Calculated properties

With r2SCAN, we obtain for Al3Hf2NiRh2Zr (space group Amm2, no. 38) an elastic constant (C11) of 189 GPa, an elastic constant (C12) of 144 GPa, an elastic constant (C13) of 147 GPa, an elastic constant (C22) of 243 GPa, an elastic constant (C23) of 98.5 GPa and an elastic constant (C33) of 243 GPa.
With r2SCAN+rVV10, we obtain for NiPd2Se6 (space group C2/m, no. 12) a bulk modulus of 43 GPa.